With PBE+D3(BJ), we obtain for ordered HfS1.2Se0.4Te0.4 (Cm, monoclinic) (+1% strain applied along the [100] axis) a longest distance from Hf to its first shell of neighbours of 2.895 Å and a mean transverse strain of -0.357 %.
With DFT (r2SCAN), we obtain for HfTiSe4 (Cmmm) (+3% uniaxial strain along [100]) a longest distance from Hf to its first shell of neighbours of 2.801 Å and a mean transverse strain of -0.434 %.
Calculations on HfSnO4 (Cmmm, orthorhombic) ((001) plane strained biaxially by +1%) with DFT (PBEsol) yield a longest distance from Hf to its first shell of neighbours of 2.111 Å and a strain normal to the (001) plane of -0.635 %.
With DFT (PBE), we obtain for ordered Hf0.25Zr0.75O2 (Amm2, orthorhombic) (-3% strain applied along the [001] axis) a longest distance from Hf to its first shell of neighbours of 2.079 Å and a mean transverse strain of 0.315 %.
With PBE+D3(BJ), we obtain for alpha-hafnium nitride bromide (at 2 GPa) a longest distance from Hf to its first shell of neighbours of 2.124 Å and a change in volume of -5.177 %.
With DFT (PBEsol), we obtain for Ti4Hf4CN7 (Amm2, orthorhombic) (at 20 GPa) a longest distance from Hf to its first shell of neighbours of 2.204 Å and a change in volume of -6.036 %.
With DFT (PBE), we obtain for HfNbGe2Si2 (C2, monoclinic) (-0.5% strain applied along the [010] axis) a longest distance from Hf to its first shell of neighbours of 3.353 Å and a mean transverse strain of 0.057 %.
With DFT (PBEsol), we obtain for ordered Hf0.4Zr0.2Ti0.4N (Imm2, orthorhombic) a longest distance from Hf to its first shell of neighbours of 2.235 Å.
Calculations on Cs2HfS3 (P21/m, monoclinic) (-0.75% strain applied along the [001] axis) with DFT (PBEsol) yield a longest distance from Hf to its first shell of neighbours of 2.701 Å and a mean transverse strain of 0.196 %.
Calculations on Hf2TiN3 (Immm, orthorhombic) ((001) plane strained biaxially by +0.8%) with DFT (PBE) yield a longest distance from Hf to its first shell of neighbours of 2.255 Å and a strain normal to the (001) plane of -0.547 %.
Calculations on PbHf3Se8 (Cmmm, orthorhombic) (-0.75% strain applied along the [010] axis) with DFT (PBEsol) yield a longest distance from Hf to its first shell of neighbours of 2.708 Å and a mean transverse strain of 0.157 %.
With DFT (PBE), we obtain for SrHfSb6 (Cm, monoclinic) (remark: doubtful) a longest distance from Hf to its first shell of neighbours of 3.429 Å.
With PBE+D3(BJ), we obtain for Hf3Ta2S2Se8 (Cm, monoclinic) ((010) plane strained biaxially by +2%) a longest distance from Hf to its first shell of neighbours of 2.739 Å and a strain normal to the (010) plane of -0.495 %.
With DFT (r2SCAN), we obtain for HfNb3N4 (Imm2, orthorhombic) ((100) plane strained biaxially by +1%) a longest distance from Hf to its first shell of neighbours of 2.256 Å and a strain normal to the (100) plane of -0.600 %.
Calculations on HfSiO4 (hafnium(IV) silicate) (Cmmm, orthorhombic) ((001) plane strained biaxially by -1%) with DFT (PBE) yield a longest distance from Hf to its first shell of neighbours of 2.085 Å and a strain normal to the (001) plane of 0.665 %.
Calculations on HfTiN (Cmmm, orthorhombic) with DFT (PBEsol) yield a longest distance from Hf to its first shell of neighbours of 2.207 Å.
Calculations on Ba3HfTi2O9 (Pmm2, orthorhombic) with DFT (r2SCAN) yield a longest distance from Hf to its first shell of neighbours of 2.108 Å.
Calculations on HfNbSn2S8 (Cm, monoclinic) ((100) plane strained biaxially by +0.5%) with PBE+D3(BJ) yield a longest distance from Hf to its first shell of neighbours of 2.588 Å and a strain normal to the (100) plane of -0.336 %.
Calculations on HfGeSi4N8 (Pm, monoclinic) ((001) plane strained biaxially by +2.4%) with DFT (PBEsol) yield a longest distance from Hf to its first shell of neighbours of 2.023 Å and a strain normal to the (001) plane of -1.727 %.
Calculations on Hf2ZrCN2 (C2, monoclinic) ((001) plane strained biaxially by -1.2%) with DFT (PBE) yield a longest distance from Hf to its first shell of neighbours of 2.309 Å and a strain normal to the (001) plane of 0.804 %.
With DFT (PBEsol), we obtain for HfVO4 (Cmmm, orthorhombic) a longest distance from Hf to its first shell of neighbours of 2.081 Å.
With DFT (PBE), we obtain for HfZrNbN3 (Imm2, orthorhombic) ((001) plane strained biaxially by +1.6%) a longest distance from Hf to its first shell of neighbours of 2.285 Å and a strain normal to the (001) plane of -1.260 %.
With DFT (PBEsol), we obtain for ordered Hf0.5Zr0.5O2 (Pc, monoclinic) (+2.25% strain applied along the [001] axis) a longest distance from Hf to its first shell of neighbours of 2.251 Å and a mean transverse strain of -0.523 %.
With DFT (r2SCAN), we obtain for Hf2VCN2 (Imm2) (-1.5% biaxial strain in the (010) plane) (remark: not the ground state; doubtful) a longest distance from Hf to its first shell of neighbours of 2.246 Å and a strain normal to the (010) plane of 0.757 %.